Compound & System & Functional & d$_{min}$(Ti–OH2) [angstrom] & Maximum Ti–O distance to coordinated water [angstrom] \\
\hline
aqueous [Ti(H2O)7]⁴⁺ & capped trigonal prismatic, singlet & B3LYP-D4/C-PCM with no outer waters & 1.991 & 2.070 \\